{"compound": "monoclinic VTiHfS4Te2", "space_group": "Cm, no. 8", "method": "MS-PBEl", "D(E) averaged from about 0.4 eV below to about 0.4 eV above EF [states/eV per atom]": 0.288, "spin polarisation in the vicinity of the Fermi level [%]": 34.24, "largest local magnetic moment (spin contribution) [μ_B]": 1.697}
{"compound": "tetragonal IrYAsO", "space_group": "P4/nmm, no. 129", "system": "Pt at the Ir position (Pt_Ir), 1 in 8", "method": "AM05", "D(E) averaged from about 0.4 eV below to about 0.4 eV above EF [states/eV per atom]": 0.358}
{"compound": "B2 RuAl", "space_group": "Pm-3m", "system": "Sb substituting for Al, 6.25% Sb", "method": "HSE06 hybrid DFT", "D(E) averaged from about 0.4 eV below to about 0.4 eV above EF [states/eV per atom]": 0.543}
{"compound": "tetragonal Bi4GaCa2", "space_group": "I4/mmm, no. 139", "system": "neutral Ga vacancy (V_Ga), 28-atom cell", "method": "v2-sregTM", "remark": "doubtful", "D(E) averaged from about 0.4 eV below to about 0.4 eV above EF [states/eV per atom]": 0.449}
{"compound": "cubic BiCu4Mg", "space_group": "F-43m, no. 216", "method": "r2SCAN+rVV10", "D(E) averaged from about 0.4 eV below to about 0.4 eV above EF [states/eV per atom]": 0.291}
{"compound": "Y4Ni2InSn4", "space_group": "P-1", "system": "neutral Sn vacancy (3-fold site), 33-atom cell", "method": "vdW-DF-cx", "D(E) averaged from about 0.4 eV below to about 0.4 eV above EF [states/eV per atom]": 0.555}
{"compound": "orthorhombic Zn3Pt4Mn", "space_group": "Pmmm, no. 47", "method": "HISS", "D(E) averaged from about 0.4 eV below to about 0.4 eV above EF [states/eV per atom]": 0.171, "spin polarisation in the vicinity of the Fermi level [%]": -6.57, "largest local magnetic moment (spin contribution) [μ_B]": 4.463}
{"compound": "YAu2Al4Si", "space_group": "P4/nmm", "system": "Pt substituting for Au (5-fold site), 1 in 8", "method": "r2SCAN+D3(BJ)-ATM+SOC", "D(E) averaged from about 0.4 eV below to about 0.4 eV above EF [states/eV per atom]": 0.223}
{"compound": "monoclinic AuMnSe4", "space_group": "P2/m, no. 10", "system": "Br at the Se position (Br_Se) (next to 2 Au and 1 Mn), 12.5% Br", "method": "r2SCAN meta-GGA", "D(E) averaged from about 0.4 eV below to about 0.4 eV above EF [states/eV per atom]": 0.402, "spin polarisation in the vicinity of the Fermi level [%]": 7.52, "total spin moment ms of the cell [μ_B]": 4.888, "largest local magnetic moment (spin contribution) [μ_B]": 3.164}
{"compound": "tetragonal Al5Zn3Sr2", "space_group": "P-4m2, no. 115", "method": "DFT (PBEsol)", "remark": "doubtful", "D(E) averaged from about 0.4 eV below to about 0.4 eV above EF [states/eV per atom]": 0.345}
{"compound": "orthorhombic RhZrAs", "space_group": "Pnma, no. 62", "method": "MS-B86bl", "remark": "doubtful", "D(E) averaged from about 0.4 eV below to about 0.4 eV above EF [states/eV per atom]": 0.280}
{"compound": "monoclinic Zn5Au7La", "space_group": "C2, no. 5", "system": "neutral Au vacancy (V_Au) (next to 9 Au, 1 La and 4 Zn), 26-atom cell", "method": "HSE06 hybrid DFT", "D(E) averaged from about 0.4 eV below to about 0.4 eV above EF [states/eV per atom]": 0.334}
{"compound": "K2WCl4Br2", "space_group": "No. 87", "system": "neutral W-on-Br antisite, periodic cell with 36 atoms", "method": "DFT (PBEsol)", "remark": "doubtful: a missing or small moment may come from starting with too little spin, or none", "D(E) averaged from about 0.4 eV below to about 0.4 eV above EF [states/eV per atom]": 0.638}
{"compound": "AuSe6Br2", "space_group": "P-1", "system": "neutral Se-on-Br antisite, 27-atom cell", "method": "rVV10", "remark": "doubtful: the average over energy may be far from the value at the Fermi level itself, and can even change the other way", "D(E) averaged from about 0.4 eV below to about 0.4 eV above EF [states/eV per atom]": 0.354}
{"compound": "hexagonal dichromium nitride", "method": "r2SCAN meta-GGA", "D(E) averaged from about 0.4 eV below to about 0.4 eV above EF [states/eV per atom]": 1.021}
{"compound": "tetragonal Ti6C2O", "space_group": "P4_2/mnm, no. 136", "method": "DFT-LDA", "D(E) averaged from about 0.4 eV below to about 0.4 eV above EF [states/eV per atom]": 0.596}